DFT results

Compound  Space group  Case  Functional  Remark  Result  lab value
GeF₂ (germanium(II) fluoride)  P2₁2₁2₁  +1.5% [001] uniaxial strain  DFT-PBE  -  hole mass (harmonic mean over directions) 2.443 m_e  -
anhydrite (anhydrous calcium sulfate)  Cmcm  +0.8% [100] uniaxial strain  DFT (LDA)  -  hole mass (harmonic mean over directions) 3.372 m_e; energy relative to the unstrained cell 0.347 meV/atom; uniaxial stress, positive in tension 1.023 GPa  -
Li₃AsO₄ (lithium orthoarsenate)  I4/mmm  -  DFT-PBE  -  hole mass (harmonic mean over directions) 1.528 m_e  -
c-boron nitride  -  -  DFT (LDA)  -  hole mass (harmonic mean over directions) 0.523 m_e  -
Sn₃Ge₃N₈  R3  -  vdW-DF-cx  doubtful  hole mass (harmonic mean over directions) 1.698 m_e  -
SiO2  C2  +1.5% biaxial strain in the (001) plane, other dimensions held  DFT-PBE  doubtful  hole mass (harmonic mean over directions) 4.591 m_e; energy relative to the unstrained cell 3.053 meV/atom  -
Mg3Zn3S5Se  P3m1  -  DFT-PBEsol  doubtful: the gap is so narrow that the bands may be inverted  hole mass (harmonic mean over directions) 0.479 m_e  -
Sn₅S₂SeTe₂  I4mm  -  optB88-vdW  -  hole mass (harmonic mean over directions) 0.258 m_e  -
CdAgPO₄  Cmcm  -1.5% biaxial strain in (001), no Poisson relaxation  DFT-PBE  doubtful  hole mass (harmonic mean over directions) 1.536 m_e  -
Ge₅SiN₈  I4̄  (001) in-plane biaxial strain of +1%  LAK  doubtful  hole mass (harmonic mean over directions) 1.526 m_e  -
CsSrCl₃ (cesium strontium chloride)  Cm  -  DFT-PBEsol  doubtful  hole mass (harmonic mean over directions) 2.132 m_e  -
HfTiZr₂O₈  I4̄2m  (100) in-plane biaxial strain of +3%  DFT-PBE  -  hole mass (harmonic mean over directions) 1.751 m_e  -
YLuTa₂O₈  C2  +1% [010] uniaxial strain  DFT-PBEsol  -  hole mass (harmonic mean over directions) 1.833 m_e; energy relative to the unstrained cell 0.651 meV/atom; uniaxial stress, positive in tension 1.996 GPa  -
CsRbZrI₆  F4̄3m  -  DFT-PBEsol  doubtful  hole mass (harmonic mean over directions) 0.782 m_e  -
Ba₃B₂As₄  P2₁2₁2₁  under 8 GPa pressure  DFT-r2SCAN  -  hole mass (harmonic mean over directions) 1.392 m_e  -
In₂SeS  P6̄m2  +2% biaxial strain in (0001), no Poisson relaxation  r²SCAN+D3(BJ)  -  hole mass (harmonic mean over directions) 0.247 m_e; energy relative to the unstrained cell 6.558 meV/atom; mean in-plane stress, positive in tension 1.850 GPa  -
GeSiO₄  P2₁  -3% [100] uniaxial strain  DFT-PBEsol  doubtful  hole mass (harmonic mean over directions) 2.748 m_e  -
Al8P3As5  P2  -  DFT-r2SCAN  -  hole mass (harmonic mean over directions) 0.306 m_e  -
HfSi₃O₈  P3m1  constrained to the GeSi₃O₈ lattice  DFT-PBEsol  doubtful  hole mass (harmonic mean over directions) 1.623 m_e  -
H2GeMoO6  R-3  -  DFT-PBE  -  hole mass (harmonic mean over directions) 1.017 m_e  -
BaSrTiZrO₆  F4̄3m  -  DFT-PBEsol  doubtful  hole mass (harmonic mean over directions) 1.189 m_e  -
Lu₂CH₂  I4̄m2  constrained to the Y₂CH₂ lattice  DFT-PBEsol  -  hole mass (harmonic mean over directions) 0.484 m_e  -
InGa₃O₆  Cm  (010) in-plane biaxial strain of -2%  DFT-r2SCAN  doubtful  hole mass (harmonic mean over directions) 1.337 m_e  -
Ga₃B₃N₅As  Cm  -  DFT-PBE  doubtful  hole mass (harmonic mean over directions) 0.391 m_e  -
In₂GaAl₃P₆  Cm  -  DFT-PBE  -  hole mass (harmonic mean over directions) 0.326 m_e  -
trigonal Se  P3221  -2.25% uniaxial strain along [11-20]  revPBE+D3  -  hole mass (harmonic mean over directions) 0.310 m_e; energy relative to the unstrained cell 0.881 meV/atom; uniaxial stress, positive in tension -0.472 GPa  unstrained Se (trigonal, P3121): hole mass = 1.4 m_e (density-of-states)
NaYF4  R-3m  -  DFT (LDA)  doubtful  hole mass (harmonic mean over directions) 2.093 m_e  -
Na₂TaNbO₆  P4/m  +3% biaxial strain in (001), no Poisson relaxation  DFT-PBE  doubtful  hole mass (harmonic mean over directions) 1.688 m_e  -
InScO₃  Cm  constrained to the InGaO₃ lattice  DFT-PBEsol  -  hole mass (harmonic mean over directions) 1.691 m_e  -
Li₂CaZrO₄  P3̄m1  -  DFT (LDA)  doubtful: the gap is so narrow that the bands may be inverted  hole mass (harmonic mean over directions) 1.436 m_e  -
SnSiC2  P-4m2  -  DFT-PBE  -  hole mass (harmonic mean over directions) 0.365 m_e  -
Ga₂AlN₃  Immm  +1% strain along the [001] axis, no transverse cell relaxation  optB88-vdW  -  hole mass (harmonic mean over directions) 0.596 m_e  -